First-principles data

Task: estimate the LDA result for monoclinic AuSn [P2_1/m, monoclinic].
Answer: E_f -0.1 eV/atom
Measurements on AuSn (nickel arsenide structure, P63/mmc) find a formation enthalpy of -31 kJ/mol.